When a Te atom occupying a Cl lattice site (2-fold site) in monoclinic NbCl3I (space group C2/m) (substitution level 1/18) is calculated with r²SCAN+D3(BJ) (remark: doubtful: it includes the strain energy of another functional's geometry), the substitution energy is 2.35 eV.